Computed values

We ran r2SCAN on rhombohedral Tc2HgPbO8 in R-3m, #166 and found that its main component Vzz of the EFG tensor at Pb is -9.11 ×10²¹ V/m², its ηQ(Pb) is 0.01, its main component Vzz of the EFG tensor at Tc is 7.32 ×10²¹ V/m², its ηQ(Tc) is 0.00, its Tc quadrupolar coupling constant CQ (absolute value) is 22.8 MHz and its highest-frequency Tc NQR line is 3.81 MHz.

When triclinic MnSnO5P in P-1, #2 is calculated with r2SCAN+U, the main component Vzz of the EFG tensor at P is -1.95 ×10²¹ V/m² and the ηQ(P) is 0.91.

When rhombohedral Co8FeZr3 in R3m, #160 is calculated with r2SCAN, the main component Vzz of the EFG tensor at Fe is -1.89 ×10²¹ V/m² and the ηQ(Fe) is 0.00.

We ran r2SCAN on orthorhombic TiHf3 in Pmm2, #25 and found that its main component Vzz of the EFG tensor at Ti is 1.42 ×10²¹ V/m², its ηQ(Ti) is 0.27, its Ti quadrupolar coupling constant CQ (absolute value) is 8.47 MHz and its highest-frequency Ti NQR line is 1.80 MHz.

We ran r2SCAN on cubic InPdNi4 in F-43m, #216 and found that its main component Vzz of the EFG tensor at Ni is 0.79 ×10²¹ V/m², its ηQ(Ni) is 0.00, its Ni quadrupolar coupling constant CQ (absolute value) is 3.09 MHz, its highest-frequency Ni NQR line is 1.55 MHz, its main component Vzz of the EFG tensor at Pd is 0.00 ×10²¹ V/m² and its main component Vzz of the EFG tensor at In is 0.00 ×10²¹ V/m².

We ran r2SCAN+U+rVV10 on monoclinic MnIF in P2_1/c, #14 and found that its main component Vzz of the EFG tensor at Mn is -3.10 ×10²¹ V/m², its ηQ(Mn) is 0.70, its Mn quadrupolar coupling constant CQ (absolute value) is 24.8 MHz, its highest-frequency Mn NQR line is 6.88 MHz, its main component Vzz of the EFG tensor at I is -6.80 ×10²¹ V/m² and its ηQ(I) is 0.81.

When monoclinic Y4Sb2PS in P2/m, #10 is calculated with r2SCAN+rVV10, the main component Vzz of the EFG tensor at P is -0.86 ×10²¹ V/m², the ηQ(P) is 0.69, the main component Vzz of the EFG tensor at S is -1.42 ×10²¹ V/m², the ηQ(S) is 0.58, the S quadrupolar coupling constant CQ (absolute value) is 2.39 MHz and the highest-frequency S NQR line is 1.26 MHz.

When Ca3Pd in Cmcm is calculated with r2SCAN, the main component Vzz of the EFG tensor at Pd is 4.04 ×10²¹ V/m², the ηQ(Pd) is 0.41, the Pd quadrupolar coupling constant CQ (absolute value) is 64.5 MHz and the highest-frequency Pd NQR line is 18.7 MHz.

We ran r2SCAN+rVV10 on K2PuAl2Sb4 in C2/m and found that its main component Vzz of the EFG tensor at K is 0.39 ×10²¹ V/m², its ηQ(K) is 0.81, its K quadrupolar coupling constant CQ (absolute value) is 0.568 MHz, its highest-frequency K NQR line is 0.314 MHz, its main component Vzz of the EFG tensor at Al is -0.81 ×10²¹ V/m² and its ηQ(Al) is 0.15.

When triclinic C20H14ClFeNO2 in P-1, #2 is calculated with r2SCAN+rVV10, the main component Vzz of the EFG tensor at N is -7.72 ×10²¹ V/m², the ηQ(N) is 0.20, the N quadrupolar coupling constant CQ (absolute value) is 3.82 MHz, the highest-frequency N NQR line is 3.05 MHz, the main component Vzz of the EFG tensor at Fe is 10.6 ×10²¹ V/m² and the ηQ(Fe) is 0.23.

We ran r2SCAN+rVV10 on monoclinic C7H11N3O in P2_1/m, #11 and found that its main component Vzz of the EFG tensor at O is 11.1 ×10²¹ V/m², its ηQ(O) is 0.06, its O quadrupolar coupling constant CQ (absolute value) is 6.84 MHz and its highest-frequency O NQR line is 2.05 MHz.

When tetragonal Zn5Y4Ca in P4/mmm, #123 is calculated with r2SCAN, the main component Vzz of the EFG tensor at Ca is -1.41 ×10²¹ V/m², the ηQ(Ca) is 0.00, the Ca quadrupolar coupling constant CQ (absolute value) is 1.39 MHz and the highest-frequency Ca NQR line is 0.299 MHz.

We ran r2SCAN+rVV10 on Tl2ZrI2Br4 in C2/m and found that its main component Vzz of the EFG tensor at I is 14.6 ×10²¹ V/m², its ηQ(I) is 0.08, its I quadrupolar coupling constant CQ (absolute value) is 243 MHz, its highest-frequency I NQR line is 72.8 MHz, its main component Vzz of the EFG tensor at Br is 8.51 ×10²¹ V/m² and its ηQ(Br) is 0.28.

We ran r2SCAN+U on trigonal VSnMgCl6 in P-31c, #163 and found that its main component Vzz of the EFG tensor at Mg is 0.098 ×10²¹ V/m², its ηQ(Mg) is 0.00, its Mg quadrupolar coupling constant CQ (absolute value) is 0.472 MHz, its highest-frequency Mg NQR line is 0.142 MHz, its main component Vzz of the EFG tensor at Sn is -1.52 ×10²¹ V/m² and its ηQ(Sn) is 0.00.

When triclinic W2AgBaO8 in P-1, #2 is calculated with r2SCAN, the main component Vzz of the EFG tensor at W is -16.4 ×10²¹ V/m² and the ηQ(W) is 0.75.

When CuAu6In in Amm2 is calculated with r2SCAN, the main component Vzz of the EFG tensor at Cu is 1.46 ×10²¹ V/m², the ηQ(Cu) is 0.41, the Cu quadrupolar coupling constant CQ (absolute value) is 7.77 MHz, the highest-frequency Cu NQR line is 3.99 MHz, the main component Vzz of the EFG tensor at In is -1.39 ×10²¹ V/m² and the ηQ(In) is 0.61.

When CHAgO2 in Pccn is calculated with r2SCAN+rVV10, the main component Vzz of the EFG tensor at Ag is 13.6 ×10²¹ V/m², the ηQ(Ag) is 0.27, the main component Vzz of the EFG tensor at H is 2.51 ×10²¹ V/m², the ηQ(H) is 0.04, the H quadrupolar coupling constant CQ (absolute value) is 0.174 MHz and the highest-frequency H NQR line is 0.132 MHz.

When rhombohedral AgTi2N in R-3m, #166 is calculated with r2SCAN, the main component Vzz of the EFG tensor at N is -0.24 ×10²¹ V/m², the ηQ(N) is 0.00, the N quadrupolar coupling constant CQ (absolute value) is 0.119 MHz and the highest-frequency N NQR line is 0.089 MHz.

When La3Ir8Sn in R3m is calculated with r2SCAN, the main component Vzz of the EFG tensor at Sn is -6.34 ×10²¹ V/m² and the ηQ(Sn) is 0.00.

We ran r2SCAN on gamma-stannous fluoride in P4_12_12, #92 and found that its main component Vzz of the EFG tensor at Sn is -22.1 ×10²¹ V/m², its ηQ(Sn) is 0.17, its main component Vzz of the EFG tensor at F is 9.80 ×10²¹ V/m² and its ηQ(F) is 0.19.

When Ba2Pd4SnGe3 in P-4m2 is calculated with r2SCAN, the main component Vzz of the EFG tensor at Ba is 1.36 ×10²¹ V/m², the ηQ(Ba) is 0.86, the Ba quadrupolar coupling constant CQ (absolute value) is 7.77 MHz, the highest-frequency Ba NQR line is 4.33 MHz, the main component Vzz of the EFG tensor at Sn is -17.3 ×10²¹ V/m² and the ηQ(Sn) is 0.00.

When cubic magnesium hexafluorosilicate in Fm-3m, #225 is calculated with r2SCAN, the main component Vzz of the EFG tensor at Mg is 0.00 ×10²¹ V/m², the main component Vzz of the EFG tensor at Si is 0.00 ×10²¹ V/m², the main component Vzz of the EFG tensor at F is 14.6 ×10²¹ V/m² and the ηQ(F) is 0.00.

We ran r2SCAN+U on melilite-type FeBa2Ge2O7 and found that its main component Vzz of the EFG tensor at Ba is -11.2 ×10²¹ V/m², its ηQ(Ba) is 0.23, its Ba quadrupolar coupling constant CQ (absolute value) is 63.7 MHz, its highest-frequency Ba NQR line is 32.1 MHz, its main component Vzz of the EFG tensor at Fe is -14.6 ×10²¹ V/m² and its ηQ(Fe) is 0.00.

We ran r2SCAN on Sc4Rh7P6 in Im-3m and found that its main component Vzz of the EFG tensor at Sc is 6.09 ×10²¹ V/m², its ηQ(Sc) is 0.00, its Sc quadrupolar coupling constant CQ (absolute value) is 32.4 MHz, its highest-frequency Sc NQR line is 6.94 MHz, its main component Vzz of the EFG tensor at P is 1.56 ×10²¹ V/m² and its ηQ(P) is 0.00.

When BaVO2(PO4) in P21/c is calculated with r2SCAN, the main component Vzz of the EFG tensor at Ba is -7.91 ×10²¹ V/m², the ηQ(Ba) is 0.84, the Ba quadrupolar coupling constant CQ (absolute value) is 45.2 MHz, the highest-frequency Ba NQR line is 25.1 MHz, the main component Vzz of the EFG tensor at V is -7.19 ×10²¹ V/m² and the ηQ(V) is 0.47.

When monoclinic AlCu2Ca8 in C2/m, #12 is calculated with r2SCAN, the main component Vzz of the EFG tensor at Cu is -0.92 ×10²¹ V/m², the ηQ(Cu) is 0.28, the Cu quadrupolar coupling constant CQ (absolute value) is 4.92 MHz, the highest-frequency Cu NQR line is 2.49 MHz, the main component Vzz of the EFG tensor at Al is 0.28 ×10²¹ V/m² and the ηQ(Al) is 0.06.

When ScRh4CuIn2 in P4/mmm is calculated with r2SCAN, the main component Vzz of the EFG tensor at Cu is 0.65 ×10²¹ V/m², the ηQ(Cu) is 0.00, the Cu quadrupolar coupling constant CQ (absolute value) is 3.45 MHz and the highest-frequency Cu NQR line is 1.72 MHz.

We ran r2SCAN+U on monoclinic PuCa3Na2O6 in C2/m, #12 and found that its main component Vzz of the EFG tensor at Na is 0.153 ×10²¹ V/m², its ηQ(Na) is 0.28, its Na quadrupolar coupling constant CQ (absolute value) is 0.384 MHz and its highest-frequency Na NQR line is 0.194 MHz.

We ran r2SCAN+rVV10 on triclinic C9H13Cl2N3O in P-1, #2 and found that its main component Vzz of the EFG tensor at O is -12.6 ×10²¹ V/m², its ηQ(O) is 0.87, its O quadrupolar coupling constant CQ (absolute value) is 7.78 MHz and its highest-frequency O NQR line is 2.10 MHz.

When tetragonal PdCoLaGe2 in I-4m2, #119 is calculated with r2SCAN, the main component Vzz of the EFG tensor at Ge is 8.12 ×10²¹ V/m², the ηQ(Ge) is 0.09, the Ge quadrupolar coupling constant CQ (absolute value) is 38.5 MHz and the highest-frequency Ge NQR line is 6.41 MHz.

We ran r2SCAN on orthorhombic Rh2Y2Si3 in Cmcm, #63 and found that its main component Vzz of the EFG tensor at Rh is -7.04 ×10²¹ V/m² and its ηQ(Rh) is 0.35.

When monoclinic CuPtSr3 in P2_1/m, #11 is calculated with r2SCAN, the main component Vzz of the EFG tensor at Cu is -3.91 ×10²¹ V/m², the ηQ(Cu) is 0.26, the Cu quadrupolar coupling constant CQ (absolute value) is 20.8 MHz and the highest-frequency Cu NQR line is 10.5 MHz.